{"compound": "FrKNaSb", "space_group": "P-3m1", "method": "PBEsol", "Hill-averaged shear modulus G_H [GPa]": 7.46, "Hill Young's modulus E_H [GPa]": 18.40, "elastic constant C11 [GPa]": 27.71, "elastic constant C12 [GPa]": 8.71, "elastic constant C13 [GPa]": 7.69}